A periodically ordered alloy containing 1 S_N per 8 N lattice sites in TiN in Fm-3m (neutral Ti8N7S cell of symmetry Fm-3m, in tension along [100], other stresses relaxed) was studied in RPBE, where its Cauchy stress at 1% tensile strain equals 4.25 GPa, its Cauchy stress at 2.5% tensile strain equals 9.75 GPa, its Cauchy stress at 5% tensile strain equals 16.9 GPa, its Cauchy stress at 7.5% tensile strain equals 21.6 GPa, its Cauchy stress at 10% tensile strain equals 23.7 GPa and its Cauchy stress at 12.5% tensile strain equals 24.3 GPa. A periodically ordered alloy containing 1 Hf_Cu per 16 Cu lattice sites in Cu in Fm-3m (neutral Cu15Hf cell of space group Im-3m, uniaxial tension along [110], other stress components relaxed) was studied in DFT (PBEsol), where its Cauchy stress at 7.5% tensile strain equals 3.91 GPa and its Cauchy stress at 10% tensile strain equals 2.20 GPa. WS2 in P63/mmc (2H polytype, in tension along [0001], other stresses relaxed) was studied in r²SCAN+rVV10, where its Cauchy stress at 12.5% tensile strain equals 1.74 GPa. Within RPBE, Ru in Fm-3m (uniaxial strain εzz, z ⊥ (110), εxx = εyy = εxy = 0) is found to have a Cauchy stress at 1.2% tensile strain of 6.34 GPa and a Cauchy stress at 3% tensile strain of 14.6 GPa. A periodically ordered alloy containing 1 N_P per 8 P lattice sites in InP in F-43m (charge-neutral In8P7N cell with F-43m symmetry, under [111] uniaxial tensile stress, remaining stresses zero) was studied in RPBE (remark: the structure may change to another form before the highest stress), where its Cauchy stress at 8.4% tensile strain equals 4.88 GPa, its Cauchy stress at 10.9% tensile strain equals 5.68 GPa, its Cauchy stress at 13.4% tensile strain equals 6.59 GPa, its Cauchy stress at 15.9% tensile strain equals 7.19 GPa, its Cauchy stress at 17% tensile strain equals 7.30 GPa and its Cauchy stress at 18.4% tensile strain equals 7.15 GPa. A periodically ordered alloy containing 1 Sb_Ge per 16 Ge lattice sites in Ge in Fd-3m (charge-neutral Ge15Sb cell with R3m symmetry, under [111] uniaxial tensile stress, remaining stresses zero) was studied in DFT (r2SCAN), where its Cauchy stress at 1% tensile strain equals 0.60 GPa, its Cauchy stress at 2.5% tensile strain equals 2.11 GPa, its Cauchy stress at 5% tensile strain equals 4.57 GPa, its Cauchy stress at 7.5% tensile strain equals 6.79 GPa, its Cauchy stress at 10% tensile strain equals 8.75 GPa and its Cauchy stress at 12.5% tensile strain equals 10.3 GPa. NbSi2 in P6222 (C40-type, [0001] tensile loading, transverse and shear stresses relaxed) was studied in DFT (r2SCAN) (remark: past the first instability in r2SCAN), where its Cauchy stress at 17.5% tensile strain equals 36.4 GPa, its Cauchy stress at 20% tensile strain equals 36.8 GPa and its Cauchy stress at 22.5% tensile strain equals 36.0 GPa. Within rev-vdW-DF2, BN in P63/mmc (layered hexagonal, tensile strain along [2-1-10], remaining stress components relaxed to zero) (remark: past the first instability in r2SCAN+rVV10) is found to have a Cauchy stress at 37.5% tensile strain of 111.8 GPa. Co in Fm-3m ([111] tensile deformation with full transverse and shear relaxation) was studied in DFT (PBEsol) (remark: past the first instability in PBEsol), where its Cauchy stress at 12.5% tensile strain equals 33.5 GPa, its Cauchy stress at 15% tensile strain equals 36.8 GPa, its Cauchy stress at 17.5% tensile strain equals 38.9 GPa, its Cauchy stress at 20% tensile strain equals 40.2 GPa, its Cauchy stress at 22.5% tensile strain equals 41.0 GPa and its Cauchy stress at 25% tensile strain equals 41.2 GPa.